crystal; symmetry; case; method; remark; result
Al4Ca; I4/mmm; randomly placed Al vacancies, 6.0 per 100 lattice sites, or 8% of the Al sites; GGA-PBEsol; "the lattice partly rebuilt itself on relaxing; a cell changed shape, which a film might not allow"; "rms displacement u_rms of atoms from their lattice sites 0.52 angstrom; largest principal strain against the perfect crystal at equal volume (in any cell, uncertain by up to 2 points) 3.9 %"
RhAl; Pm-3m; randomly placed Cu atoms on Al sites, 11.8 per 100 lattice sites, or 24% of the Al sites; GGA-PBEsol; -; "rms displacement u_rms of atoms from their lattice sites 0.03 angstrom; largest principal strain against the perfect crystal at equal volume (in any cell, uncertain by up to 2 points) 0.1 %"
cubic TiC; Fm3̄m; random distribution of O on the C sublattice, concentration 24% on the carbon sublattice, 12.0 per 100 sites overall; GGA-PBEsol; -; "rms displacement u_rms of atoms from their lattice sites 0.05 angstrom; largest principal strain against the perfect crystal at equal volume (in any cell, uncertain by up to 2 points) 0.1 %"
W; Im-3m; randomly placed interstitial H atoms, 6.0 per 100 lattice sites; GGA-PBEsol; -; "rms displacement u_rms of atoms from their lattice sites 0.04 angstrom; largest principal strain against the perfect crystal at equal volume (in any cell, uncertain by up to 2 points) 0.1 %; average number of tungsten atoms coordinating an interstitial 4"
tetragonal Re₂Al; I4/mmm; random distribution of Re on the Al sublattice, concentration 19% on the aluminum sublattice, 6.2 per 100 sites overall; GGA-PBEsol; -; "rms displacement u_rms of atoms from their lattice sites 0.06 angstrom; largest principal strain against the perfect crystal at equal volume (in any cell, uncertain by up to 2 points) 1.3 %"
tetragonal W₂N; I4₁/amd; vacancies created by randomly removing W atoms, concentration 9% on the tungsten sublattice, 6.2 per 100 sites overall; GGA-PBEsol; -; "rms displacement u_rms of atoms from their lattice sites 0.09 angstrom; largest principal strain against the perfect crystal at equal volume (in any cell, uncertain by up to 2 points) 0.9 %"
orthorhombic NiSi; Pnma; random distribution of Si on the Ni sublattice, concentration 6% on the nickel sublattice, 3.1 per 100 sites overall; GGA-PBEsol; a cell changed shape, which a film might not allow; "rms displacement u_rms of atoms from their lattice sites 0.10 angstrom; largest principal strain against the perfect crystal at equal volume (in any cell, uncertain by up to 2 points) 3.1 %"
tetragonal Ta₂Si; I4/mcm; random distribution of Ta on the Si sublattice, concentration 19% on the silicon sublattice, 6.2 per 100 sites overall; GGA-PBEsol; many defects may have changed form on relaxing; "rms displacement u_rms of atoms from their lattice sites 0.16 angstrom; largest principal strain against the perfect crystal at equal volume (in any cell, uncertain by up to 2 points) 1.4 %"
cubic Al₂Lu; Fd3̄m; vacancies created by randomly removing Al atoms, concentration 9% on the aluminum sublattice, 5.9 per 100 sites overall; GGA-PBEsol; -; "rms displacement u_rms of atoms from their lattice sites 0.06 angstrom; largest principal strain against the perfect crystal at equal volume (in any cell, uncertain by up to 2 points) 0.8 %"
cubic HfN; Fm3̄m; random distribution of Al on the Hf sublattice, concentration 24% on the hafnium sublattice, 12.0 per 100 sites overall; GGA-PBEsol; -; "rms displacement u_rms of atoms from their lattice sites 0.10 angstrom; largest principal strain against the perfect crystal at equal volume (in any cell, uncertain by up to 2 points) 0.2 %"
cubic CoSi₂; Fm3̄m; random distribution of B on the Si sublattice, concentration 18% on the silicon sublattice, 12.1 per 100 sites overall; GGA-PBEsol; many defects may have changed form on relaxing; "rms displacement u_rms of atoms from their lattice sites 0.34 angstrom; largest principal strain against the perfect crystal at equal volume (in any cell, uncertain by up to 2 points) 2.5 %"
orthorhombic LuSi; Cmcm; vacancies created by randomly removing Si atoms, concentration 12% on the silicon sublattice, 6.2 per 100 sites overall; GGA-PBEsol; -; "rms displacement u_rms of atoms from their lattice sites 0.05 angstrom; largest principal strain against the perfect crystal at equal volume (in any cell, uncertain by up to 2 points) 2.0 %"
Ru; P63/mmc; randomly placed P atoms on Ru sites, 6.2 per 100 lattice sites; GGA-PBEsol; -; "rms displacement u_rms of atoms from their lattice sites 0.08 angstrom; largest principal strain against the perfect crystal at equal volume (in any cell, uncertain by up to 2 points) 0.3 %"
tetragonal Zr₂Si; I4/mcm; vacancies created by randomly removing Si atoms, concentration 19% on the silicon sublattice, 6.2 per 100 sites overall; GGA-PBEsol; -; "rms displacement u_rms of atoms from their lattice sites 0.05 angstrom; largest principal strain against the perfect crystal at equal volume (in any cell, uncertain by up to 2 points) 1.6 %"
cubic Al₃Sc; Pm3̄m; random distribution of Sc on the Al sublattice, concentration 16% on the aluminum sublattice, 12.0 per 100 sites overall; GGA-PBEsol; -; "rms displacement u_rms of atoms from their lattice sites 0.10 angstrom; largest principal strain against the perfect crystal at equal volume (in any cell, uncertain by up to 2 points) 0.2 %"
cubic Ir; Fm3̄m; N atoms dispersed at random in the lattice interstices, 2.9 defects per 100 lattice sites; GGA-PBEsol; -; "rms displacement u_rms of atoms from their lattice sites 0.09 angstrom; largest principal strain against the perfect crystal at equal volume (in any cell, uncertain by up to 2 points) 0.2 %; average number of iridium atoms coordinating an interstitial 4"